Simulation summary

[HSE06 on r²SCAN+rVV10 geometries] Al0.67Sc0.33N, layered hexagonal, buckling suppressed by constraint, B dopant on 8.33% of cation sites, in-plane lattice fixed to that of wurtzite (0001) at +2% biaxial strain, one Al28Sc16B4N48 special quasirandom structure (remark: not checked against measurements): E_VBM − E_VBM(wurtzite film), aligned at the anions = 0.60 eV, conduction-band minimum (CBM) position vs. that of the WZ film, with energies lined up at the anions = -0.24 eV
[r²SCAN+rVV10] unsupported 6-cation-layer (001) slab cleaved from ferroelectric o-HfO2 (Pca21), polar axis c, 1×2 cell, with 2 × (OH⁻ added on the positive face and H⁺ added on the negative face), doped with 1 Al for Hf and 1 interstitial H per 52 Å² cell, dopants in the outermost cation layer at the polarization's negative face (remark: not checked against measurements; sensitive to the arrangement of H; the k-mesh can miss a band edge): ionization energy I at the face with positive polarization charge = 6.66 eV, IE of the P⁻ face = 6.78 eV, electron affinity of the positive polar surface = 2.36 eV, electron affinity E_vac − EC on the side with negative bound polarization charge = 2.47 eV, computed energy gap (counting any surface states) = 4.31 eV